Computed values

MACE-MPA-0+D3(BJ) (machine-learned potential) run on LaLiTe2 (R-3m) (remark: without LO-TO splitting) finished: top optical phonon = 215 cm⁻¹
PET-OMat-S (machine-learned potential) run on Co4IrTi (F-43m) (remark: without LO-TO splitting) finished: top optical phonon = 378 cm⁻¹
MACE-MPA-0 (machine-learned potential) run on ordered In0.75Ga0.25As0.75Sb0.25 (Amm2) (remark: without LO-TO splitting) finished: top optical phonon = 222 cm⁻¹
PET-OMat-S (machine-learned potential) run on Co5Ru3 (Cmmm) (remark: without LO-TO splitting) finished: top optical phonon = 242 cm⁻¹
SevenNet-l3i5 (machine-learned potential) run on Nb2PbS6 (P-31m) (remark: without LO-TO splitting) finished: top optical phonon = 352 cm⁻¹
GGA-PBEsol run on CsHgScCl6 (P312) (remark: without LO-TO splitting) finished: top optical phonon = 299 cm⁻¹
PET-OMAD-S+D3(BJ) (machine-learned potential) run on CBr3F (Pnma) (remark: without LO-TO splitting) finished: top optical phonon = 1049 cm⁻¹
PET-OMat-S (machine-learned potential) run on VZnCu2S4 (I-4) (remark: without LO-TO splitting) finished: top optical phonon = 393 cm⁻¹
PET-OMAD-S (machine-learned potential) run on SnAg2CaS4 (I-42m) (remark: without LO-TO splitting) finished: top optical phonon = 340 cm⁻¹
MACE-MPA-0 (machine-learned potential) run on MoBiF6 (R-3) (remark: without LO-TO splitting) finished: top optical phonon = 540 cm⁻¹
MACE-MPA-0 (machine-learned potential) run on InPdPtPr (P6_3mc) (remark: without LO-TO splitting) finished: top optical phonon = 153 cm⁻¹
PET-MAD-S 1.6 (machine-learned potential) run on ZnHg2La (Fm-3m) (remark: without LO-TO splitting) finished: top optical phonon = 124 cm⁻¹
PET-OMat-S (machine-learned potential) run on Sc2RuNi (P4/mmm) (remark: without LO-TO splitting) finished: top optical phonon = 300 cm⁻¹
GGA-PBEsol run on OsCsF6 (R-3m) (remark: without LO-TO splitting) finished: top optical phonon = 665 cm⁻¹
rVV10 run on C20H20AsF6O4S12 (P-1) (remark: without LO-TO splitting) finished: top optical phonon = 3077 cm⁻¹
GGA-PBEsol run on FeMo (Pm-3m) (remark: without LO-TO splitting) finished: top optical phonon = 153 cm⁻¹
PET-OMat-S (machine-learned potential) run on ZrPtCoSi2 (F222) (remark: without LO-TO splitting) finished: top optical phonon = 511 cm⁻¹
GGA-PBEsol run on AlZn4Rh5 (P4/mmm) (remark: without LO-TO splitting) finished: top optical phonon = 342 cm⁻¹
GGA-PBEsol run on Rh7Si (Fm-3m) (remark: without LO-TO splitting) finished: top optical phonon = 288 cm⁻¹
PET-OMat-S (machine-learned potential) run on WHfSi (P-62m) (remark: without LO-TO splitting) finished: top optical phonon = 427 cm⁻¹
MACE-MPA-0 (machine-learned potential) run on Sr4ZnO5 (I4) (remark: without LO-TO splitting) finished: top optical phonon = 385 cm⁻¹
PET-OMat-S (machine-learned potential) run on BiSn2Cu (P2_1/m) (remark: doubtful; without LO-TO splitting) finished: top optical phonon = 123 cm⁻¹
MACE-MPA-0 (machine-learned potential) run on CuPt2Co3 (C2/m) (remark: without LO-TO splitting) finished: top optical phonon = 223 cm⁻¹
PET-OMat-S (machine-learned potential) run on Ga3AgBa (I4mm) (remark: without LO-TO splitting) finished: top optical phonon = 149 cm⁻¹